{"formula": "tetragonal Au2InGaS4", "sg": "I-42m", "xc": "r²SCAN", "R(589 nm) [%]": 24.63, "RI at 589 nm": 2.839, "extinction coefficient at 589 nm": 0.573, "RI at 193 nm": 2.205, "extinction coefficient at 193 nm": 1.763}
{"formula": "monoclinic SnIBr2", "sg": "C2/m", "xc": "MACE-MPA-0+D3(BJ) (machine-learned potential)", "enthalpy of formation [eV per atom]": -0.8}
{"formula": "rhombohedral FeNi2Au", "sg": "R-3m", "xc": "PET-OMat-S (machine-learned potential)", "lowest Γ-point phonon frequency excluding acoustic modes (imaginary reported as negative) [cm-1]": 61.46}
{"formula": "rhombohedral CaSiH6", "sg": "R-3", "xc": "EV93", "electron effective mass [m_e]": 0.46}